With rev-vdW-DF2//r2SCAN+rVV10, we obtain for the reaction O-[C3H9Si]* + MoCl5 → O-MoCl4* + [C3H9Si]Cl at a full inhibitor layer of (dimethylamino)trimethylsilane (bound by SiMe3(NMe2) + H* → SiC3H9* + C2H7N; 2.7 per nm²) on model native oxide of Mo: a-MoO3, 4.1 OH nm⁻² (lateral cell area: 1.46 nm²) (remark: not checked against measurements; one patch of a glass that a learned potential made) a reaction energy (from the separated reactants to the adsorbed products) of 0.47 eV and a reaction energy (from the separated reactants to the separated products) of 0.10 eV. With r2SCAN+rVV10, we obtain for the reaction O-H* + Mn(EtCp)2 → O-Mn(EtCp)* + EtCpH (Mn(EtCp)2 = bis(ethylcyclopentadienyl)manganese) on amorphous SiO2 with 4.1 OH per nm² (1.45 nm² cell) (remark: this method missed its lab check on barriers; includes a change of spin, on which the methods differ by about 1 eV; one patch of a glass that a learned potential made; the slab has a lower form) an activation barrier (from the adsorbed state) of 0.74 eV.